Simulation summary

| Formula | Space group | Case | Theory | Remark | Result |
|---|---|---|---|---|---|
| monoclinic HfO2 | P21/c | Ca on Hf's site next to F on O's site, charge 0, spin 1/2, on the O site with 3 Hf at a mean 2.08 Å, about C1 symmetry, nucleus: Hf with 7 O at 2.04 to 2.24 Å, 3.19 Å from the atom with the most spin | r2SCAN on HSE06 geometries | this charge is never the stable one; the isotropic part lacks core polarization | Hf-177 isotropic HFCC -6.50 MHz; dipolar ¹⁷⁷Hf hyperfine coupling constant T (A∥ = a_iso + 2T) -0.28 MHz |
| bond-breaking step that turns adsorbed Ti(CH3)Cl into adsorbed Ti(CH3) plus chlorine adatom on Si/Ti-terminated Ti5Si3(0001) | - | - | harmonic transition-state theory on rev-vdW-DF2 | this method missed its lab check on barriers; the program warned about an electronic state | base-10 logarithm of the forward reaction rate constant in s⁻¹ at 200 °C 8.1; base-10 logarithm of the forward reaction rate constant in s⁻¹ at 300 °C 8.9; base-10 logarithm of the forward reaction rate constant in s⁻¹ at 400 °C 9.4; log10(k_rev/s⁻¹) at 300 °C, per site at unit coverages 5.5 |
| Ru(0001), with a quarter layer of O in hcp hollows (2×2) | - | surface Ru atom (bonded to 9 Ru, and to N of the adsorbate; 1.1 Å below the adsorbate-free surface's top heavy atom; one of 2 alike) beside intact adsorbed Mo(NtBu)2(NMe2)2, coverage 0.57 per nm² | r2SCAN on r2SCAN+rVV10 geometries | - | Ru Bader charge (ground state) 0.16 e; QTAIM charge of Ru in the presence of the core hole, including the hole's charge -0.14 e |
| SiC | F-43m | interstitial Al at the core of the 90° Shockley partial dislocation with Si core atoms, Burgers vector 1/6⟨112⟩, line along ⟨110⟩, glide plane (111), core structure: glide set, with the double-period reconstruction, one defect per 12.3 Å of line | r2SCAN | this method missed its lab check in Si | binding energy to the dislocation (positive = attractive) at a Fermi level 0.52 eV above the VBM 0.93 eV; binding energy to the dislocation (positive = attractive) at a Fermi level 1.72 eV above the VBM 2.79 eV |
| vertically stacked bilayer of SnSSe over SnS2 (SnSSe ordered S-Sn-Se from below) in AbC AbC stacking | - | stacking sequence read from the bottom up, capital letters denote anions, lattice-matched by strain | LDA | not checked against measurements | absolute VBM position (referenced to the vacuum above) -6.007 eV; conduction band minimum relative to the top vacuum level -5.245 eV |
| AlN(10-10) fully covered with Al-NH2 and N-H groups (one NH2 per top Al, one H per top N) | - | surface N atom (bonded to H and Al, and to Sn of the adsorbate; accepting an H bond from N; level with the adsorbate-free surface's top heavy atom) beside the adsorbed product of the step N-H* + Sn(NMe2)4 → N-Sn(NMe2)3* + HNMe2, adsorption density 1.08 nm⁻² | PBEsol ΔSCF on r2SCAN+rVV10 geometries | its lab check passed, but had no case like this; the product may have lower forms | N 1s core-level binding energy (CLBE, from the surface's pre-adsorption vacuum level, aligned to one measured peak) 400.51 eV; N 1s relative binding energy (substrate line set to zero) -0.43 eV |
| WSi2 | I4/mmm | silicon-on-tungsten-site plus tungsten monovacancy pair | PBEsol | the same calculation in r2SCAN missed its lab check on diffusion in compounds; a lower path may exist; may not be converged with the cell's size | Ea for diffusion in the a–b plane, formation energy included, stoichiometric material at 300 °C 10.12 eV; defect formation energy plus migration barrier along the c axis, stoichiometric crystal at 300 °C 12.26 eV |
| H interstitial in amorphous In-Ga-Zn-O (In:Ga:Zn = 1:3:6) | - | N = 154 atoms, sample 1 | HISS + transition-state theory with r2SCAN prefactors | a learned potential made the glass; the activation energy is too high, to judge by measurements | log10 of the diffusion pre-exponential factor D0 in cm²/s, charge state +1, 100 to 400 °C -1.3 |
| α-Al2O3 (0001) surface after substituting 2 Cl for O at 5.1 per square nanometre, starting from the bare surface | - | recoil ejection of AlCl2 from the surface, recoil: 4.294 eV to whole AlCl2, direction: outward normal, Al-Cl bonds to surface: 2, depth of group's Al below highest atom: 1.59 Å, cell: 1.37 nm², temperature: 0 K, one trajectory | r2SCAN molecular dynamics | may be off, as the trajectory didn't conserve energy well | change in potential energy ΔU at t = 20.04 fs 0.81 eV; change in potential energy ΔU at t = 41.04 fs 1.67 eV; change in potential energy ΔU at t = 74.04 fs 2.25 eV |
| aqueous cleavage of the Si-O bond of Si(OH)3-OAs(OH)2 (a cluster model of arsenic-doped oxide) by HF2⁻ with NH4⁺ | - | extra explicit H2O: 3, etchant: 1 mol/L, preassociated, mechanism: associative | r2SCAN-D4/SMD//B3LYP-D4 | this method missed its lab check; the change with temperature is unreliable | log10 of the pseudo-first-order Eyring rate constant per bond in s⁻¹ at 80 °C and 1 mol/L preassociated etchant 6.5 |
| amorphous SiOCN with 11% H (modelled as Si40O40N18C10H14) | - | reaction Si-N + CH3OH → Si-OCH3 + H-N of one molecule with one Si-N bond, at one 1.78 Å bond picked as typical, with the attacked Si bonded to 1 O, 2 N and 1 C, and the leaving N to 3 Si at angles of 109° and 126° to the bond, before the molecule comes | r2SCAN+rVV10 | the glass is a bond-switching model | net atomic charge on the attacked Si (Bader) 3.05 e; QTAIM charge of the leaving N atom -2.29 e |
| Mo(110) (clean) | - | loss peak (mostly the bend of CH bonded to two C and two Mo) in the infrared difference spectrum (after less before, reacting groups only, field normal to the surface, 20 cm-1 line width) of the step C5H5* → C5H4* + H* (earlier: Cp is adsorbed alone), computational cell 1.1 nm² in area | r2SCAN+rVV10 | such values missed their lab check in r2SCAN+rVV10; the product may have lower forms | harmonic frequency 990 1/cm |
| adatom on W(110) | - | reaction W* + CO(g) → W(CO)* at the added W atom (originally bonded to 4 W), periodic surface cell, 1.77 nm² in area | rev-vdW-DF2//r2SCAN+rVV10 | not checked against measurements; a state may be metastable | reaction energy of the ligand uptake step -2.15 eV |
| a-Al2O3/a-SiO2 stack | - | O atom (bonded to 2 Si at 1.60 to 1.62 Å with an angle of 125°; 4.2 Å from the defect's centre; 2.8 Å into the amorphous SiO2 from the interface) at an O vacancy (charge 0; 2.9 Å into the amorphous SiO2 from the interface) in a stack | r2SCAN ΔSCF on HSE06 geometries | atoms' shifts narrowly missed their lab check; one small model of the interface | O 1s binding energy shift with respect to the same atom without the defect 0.01 eV |
| anatase (TiO2) | - | Mg_Ti-F_O complex, charge 0, spin 1/2, about C2v symmetry, nucleus: F with 1 Mg at 2.08 Å and 2 Ti at 2.08 Å, part of the defect, 4.25 Å from the atom with the most spin | HSE06 | this charge is never the stable one; in a test radical the isotropic part was over 25% off the all-electron value | smallest-magnitude principal value of the ¹⁹F hyperfine tensor -0.80 MHz; middle-magnitude ¹⁹F HFC tensor principal component -0.96 MHz; ¹⁹F principal hyperfine coupling constant (largest in magnitude) 1.57 MHz; core-polarization contribution to the isotropic ¹⁹F hyperfine constant -0.01 MHz |
| MoOCl4 adsorbed on Si(111), with one H on each top Si atom | - | coverage 0.87 per nm², intact | r2SCAN+rVV10 | not checked against measurements; the gap nearly closes, so it's sensitive to the cell and method | E_ads (negative for stable adsorption) -0.61 eV |
| excess Zn atom in non-crystalline Zr2Al2O7 | - | charge state q = 0, lowest-energy site per supercell, averaged over supercells | PBEsol on r2SCAN geometries | not checked against measurements; a learned potential made the glass; charge or spin leaves the guest in some cells | dissolution energy relative to bulk Zn 1.84 eV; solution energy referenced to the isolated Zn atom 0.26 eV |
| the reaction TaBr5* → TaBr4* + Br* on Al-terminated Al3Ta(110) precovered with 7.2 Br per nm² | - | 1.4 nm² cell | rev-vdW-DF2 | this method missed its lab check on clean surfaces' barriers; the layer has a lower arrangement that the search missed; the surface itself rearranges; the layer rearranges into a higher form than its reference, and a lower one may exist; may include a further rebuilding of the surface; only an estimate, as no saddle converged | transition-state energy referenced to the vapor-phase reactant 0.47 eV |
| gaseous V(iPr)Cl3 | - | name: trichloro(isopropyl)vanadium | binary-encounter-Bethe (BEB) theory on Hartree-Fock orbitals with an ωB97M-V threshold | not checked against measurements; its ionization threshold is unsure | maximum total ionisation cross section by electron impact 19.3 Å²; electron energy at which the ionization cross section peaks 76 eV |
| BAs (space group F-43m) doped with C to 2.3×10²¹ cm⁻³ (6.25% substitution of As) | - | periodic neutral impurities, r2SCAN lattice of the undoped host, spin-orbit coupling neglected | TASK on r2SCAN geometries | not checked against measurements | number of free holes contributed by each dopant atom 1 |
| O vacancy with added H near the interface of SiO2 on the polar faces of 4H-SiC | - | a-SiO2, 3.1 Å from interface 1 with the Si-terminated (0001) face of 4H-SiC | HSE06 | one site in one model; this method missed its lab check | (+1/0) charge transition level above the VBM of 4H-SiC 2.56 eV |
| amorphous Ga2O3 | - | O atom (bonded to 3 Ga; 2.45 Å from the defect) at an O vacancy (charge +2; the missing O was bonded to 3 Ga; nearest metals Ga at 1.8 Å, Ga at 2.1 Å, Ga at 2.4 Å, Ga at 2.8 Å and Ga at 3.3 Å) | r2SCAN | such values missed their lab check; a learned potential made the glass; the structure isn't a minimum in HSE06; includes a lasting rearrangement of the glass | electric quadrupole coupling constant C_Q of the O-17 nucleus 6.38 MHz; quadrupolar asymmetry 0.76 |
| reaction Ta((CH3)3CN)(HN(CH3)2)(N(CH3)2)2N* → Ta((CH3)3CN)(N(CH3)2)2N* + HN(CH3)2* on N-terminated ε-TaN(10-11) | - | - | RPBE//rev-vdW-DF2 | this method puts whole depositions too far uphill | surface reaction energy ΔE, each adsorbate in its own cell -1.81 eV |
| α-PbO2-type (TiO2)_16 cell with La occupying 1 and P occupying 1 of the Ti positions | - | most stable of the configurations tested, unstressed | r2SCAN+rVV10 | this method missed its lab check; the rutile cell is partly reconstructed; the rutile cell can't hold a distortion that may lower it; the α-PbO2-type cell is partly reconstructed; these methods wrongly put other TiO2 phases below rutile; the α-PbO2-type cell's phonons weren't tested | total-energy difference (this phase minus rutile) -65.5 meV per formula unit |
| (10-10)-oriented β-Si3N4 covered by NH2 and NH species at respective areal densities of 4.5 and 4.5 per nm² | - | etch step (*N)3Si(NH2) + HCl(g) → (*N)2SiCl(NH2) + *NH (HCl breaking the Si-N back bond), simulation box with 1.32 nm² in-plane area | r2SCAN+rVV10 | this method missed its lab check on barriers; a higher saddle may lie on the way; the saddle covers only a later part of the step; the saddle covers only part of the step | reverse barrier 0.27 eV |
| OH-terminated α-cristobalite SiO2(101), 4.9 single SiOH/nm² | - | reaction O-SiH2(NHtBu)* + OH → O-SiH2(OH)* + NHtBu (ligand's substitution by a radical; following O-H* + SiH2(NHtBu)2 → O-SiH2(NHtBu)* + tBuNH2; the grafted Si is bonded to one O of the surface), slab model with a 1.63 nm² lateral cell | r2SCAN+rVV10 | - | zero-point vibrational contribution to the energy of reaction, from isolated reactants to isolated products 0.04 eV |
| Si-substituted wurtzite AlN (cation-site fraction 6.25%) with compensating cation vacancies (cation-site fraction 2.08%) | - | (0001) film, -3% biaxial strain, Al44Si3N48 SQS cell, homogeneous polarization switching via the h-BN-like structure | LDA | not checked against measurements | ferroelectric switching energy barrier 618.0 meV per formula unit; E_reversed − E_initial (dopants fixed in place) -0.2 meV per formula unit; half of the polarisation reversal 2P_s along the c-axis 153.3 μC/cm² |
| amorphous In-Ga oxide (In:Ga = 1:5) | - | O atom (of a hydroxyl; neighbours Ga at 1.82 Å (which has 4 O), Ga at 2.05 Å (6 O); H at 0.980 Å; 0.98 Å from the defect) at interstitial H (charge -1; as a hydroxyl; nearest metals Ga at 2.3 Å, Ga at 2.6 Å, In at 2.7 Å, Ga at 2.8 Å and Ga at 3.1 Å) | r2SCAN | such values missed their lab check; a learned potential made the glass; metals trap two of the electrons, and in HSE06 such forms are almost never as stable as charge +1 | electric quadrupole coupling constant C_Q of the O-17 nucleus 5.98 MHz; quadrupolar asymmetry 0.78 |
| P63mc ZnO containing 1.2×10²¹ cm⁻³ of Re_Zn substitutional defects (2.78% of Zn sites) | - | periodic charge-neutral dopants, lattice of the undoped crystal from r2SCAN, site point group 1, no spin-orbit coupling | HSE06 on r2SCAN geometries | not checked against measurements; another form is close in energy, and other methods may prefer it | band centre of the majority-spin Re d states in the conduction band above the VBM 4.57 eV; onset of the majority-spin Re d-derived states in the conduction band above the VBM 4.48 eV; majority-spin Re d band top in the conduction band, referenced to the valence band maximum 4.71 eV; electron filling of the spin-majority Re d-derived level in the conduction band 0.0 %; Re site-projected fraction of the majority-channel Re d-like CB states 51 % |
| In2O3 with an amorphous structure | - | In atom (with a share of the trapped electrons; neighbours O at 2.18, 2.25, 2.25 and 2.26 Å; nearest metal In at 3.08 Å; 1.91 Å from the defect) at an O vacancy with one H 3.8 Å away (charge -1; as H on metal; the missing O was bonded to 3 In; the metals nearest to the vacant site are In at 1.8 Å, In at 1.9 Å, In at 2.2 Å, In at 3.5 Å and In at 3.5 Å) | r2SCAN | a learned potential made the glass; it may ionize in a larger cell; metals trap two of the electrons, and in HSE06 such forms are almost never as stable as charge +1 | s-electron gain inside the atomic sphere vs. the same atom with no defect 0.17 |
| PtSSe (S-Pt-Se from the bottom) on SnS2 bilayer in AbC BcA stacking | - | stacking sequence read from the bottom up, capital letters denote anions, lattice-matched by strain | r2SCAN+rVV10 | not checked against measurements | energy of the top of the valence band measured from the vacuum level on the upper side, at 0.31 of the distance from Γ to K -5.718 eV; layer-projected weight of the valence band maximum (VBM) on layer 1 from the bottom 13 %; layer-projected weight of the valence band maximum (VBM) on layer 2 from the bottom 87 %; M-valley conduction band edge Ec relative to the vacuum level on the upper side -4.475 eV; layer-projected weight of the conduction band minimum (CBM) on layer 1 from the bottom 98 %; layer-projected weight of the conduction band minimum (CBM) on layer 2 from the bottom 2 % |
| ligand redistribution RhCl3(g) + GeH4(g) → RhHCl2(g) + GeH3Cl(g) | - | - | PBE0-D3(BJ)//ωB97X-D3(BJ) | not checked against measurements; a ground state's spin is unsure | enthalpy of reaction at 298 K -91.6 kJ/mol |